L12 VPd3(111) slab, terminated by VPd3 over VPd3 by r2SCAN -> change in distance of the outermost Pd atoms from the slab midplane on relaxation 0.03 angstrom, change in distance of the outermost V atoms from the slab midplane on relaxation -0.13 angstrom
tetragonal lanthanum diselenide (P4/nmm) by r2SCAN+rVV10 -> enthalpy of formation -2.0 eV/atom
weberite-type La3TaO7(110) slab (Cmcm), terminated by half a layer of O over 3 O, from the bulk band edges by HSE06 -> valence band maximum below the vacuum level 7.1 eV
orthorhombic Zn2BeO3 (Imm2), N_{O}, crystallographic site 4d, (x, y, z) = (0, 0.15, 0.21) by r2SCAN with HSE06 band edges -> transition level ε(0/-) measured from the VBM 2.05 eV, transition level ε(0/-) measured down from the CBM 1.52 eV